Calculated properties

According to r²SCAN+U, a (311)-oriented cubic CaMo2O4 surface in No. 227 (terminated by O (out of 3 O) over Mo, from the bulk band edges) has an electron affinity (EA) of 1.6 eV.

According to HSE06, a (100)-oriented spinel Y2ZnSe4 surface (terminated by a half layer of Zn over Y2Se4, from the bulk band edges) has an electron affinity (EA) of 5.0 eV.

According to HSE06, a (101)-oriented tetragonal Ag2InGaSe4 surface in No. 82 (terminated by Se over In, from the bulk band edges) has an electron affinity (EA) of 4.8 eV.

At the r²SCAN level, a (110)-oriented orthorhombic Pb6CdTeO10 surface in No. 20 (terminated by Pb over a half layer of Pb2O2 and O, from the bulk band edges) shows an electron affinity (EA) of 2.7 eV.

At the r²SCAN level, a (100)-oriented cubic BaSnO3 surface in No. 221 (terminated by SnO2 over BaO, from the bulk band edges) shows an electron affinity (EA) of 4.4 eV. When BaSnO3 (Pm-3m) is measured, the electron affinity is 3.91 eV.

According to HSE06, a (110)-oriented tetragonal CaGeN2 surface in No. 122 (terminated by N over CaGe, from the bulk band edges) has an electron affinity (EA) of 0.9 eV.

At the HSE06 level, a (100)-oriented monoclinic SrCuSbOSe2 surface in No. 11 (terminated by Se over Sb, from the bulk band edges) shows an electron affinity (EA) of 3.8 eV.

According to r²SCAN+rVV10, the (201) surface of SbAsTe3 in C2/m (ending in Te over Te and As, from the bulk band edges) has an electron affinity (EA) of 4.5 eV.